Simulation summary

Ni2ZrSb(10-10) (P6_3/mmc, No. 194), outermost layer a half-occupied layer of Sb, subsurface Ni2Zr | r²SCAN | outer atoms move out from slab middle (Sb): -0.04 Å